Computed values

PBEsol predicts that a (112̄0) slab of CoFe₃Mn₃ (space group No. 160) (6.1 Å film) (remark: not the ground state; doubtful) has a calculated energy gap of 0.0 eV.
HSE03 predicts that ordered HgS₀.₅Te₀.₅ (space group No. 122) has a calculated HOMO-LUMO energy gap ΔEHL of 0.017 eV.
MACE-MPA-0 (machine-learned potential) predicts that a (001) slab of NiTa (space group No. 129) (17.3 Å film) has an E_surf of 2.6 J m⁻².
r2SCAN+D3(BJ)-ATM+SOC gives a (100) slab of B₂C₂Sr (space group No. 127) (10.8 Å film) an electron affinity χ of 3.7 eV.
BEEF-vdW gives FeNiPt₂ (space group No. 123) a N(E) within ~0.4 eV of EF of 0.939 states/eV per atom, a spin polarization around the Fermi energy of -57.43 % and a maximum local spin moment of 3.154 Bohr magnetons.
SevenNet-0 (machine-learned potential) gives Ga₄MgSr (space group No. 191) a V/N of 22 A^3/atom.
PBEsol predicts that a (112̄0) slab of ordered In₀.₅Al₁.₅NP (space group No. 156) (7.0 Å film) has an electron affinity χ of 4.2 eV.
PBEsol predicts that a neutral vacant Si site in Ca₅InSi₂ (space group No. 69) (32-atom cell) has a N(E) within ~0.4 eV of EF of 0.581 states/eV per atom.
r2SCAN gives Al₃La₂Zn₅ (space group No. 115) an a-axis lattice constant of 4.338 Å and a lattice parameter c of 10.58 Å.
HSE06 gives Ag₂Au₆Mn (space group No. 12) a V/N of 17 A^3/atom.
r2SCAN predicts that the (001) surface of CsLiI2 (space group P4/nmm) (10.5 Å film) has an electron affinity χ of 1.4 eV.
PET-OMat-S (machine-learned potential) predicts that a (0001) slab of Au₂Sb₂Sn (space group No. 166) (8.0 Å film) has an E_surf of 0.4 J m⁻².
HISS predicts that a (112̄0) slab of Ca₃La₂ (space group No. 166) (7.5 Å film) (remark: doubtful: it includes the strain energy of another functional's geometry) has an E_surf of 0.7 J m⁻².
r2SCAN gives a Nb atom occupying a Mo lattice site in beta-molybdenum digermanide (space group No. 139) (1 in 9) a N(E) within ~0.4 eV of EF of 0.252 states/eV per atom.
HISS gives a (110) slab of RhZn₄Zr₅ (space group No. 123) (9.4 Å film) a N(E) within ~0.2 eV of EF of 0.563 states/eV per atom.
rMS-RPBEl gives a C atom occupying a N lattice site in anti-ReO3-type sodium nitride (1 in 8) (remark: doubtful: the cell isn't fully relaxed) a ΔE_sub of 2.7 eV.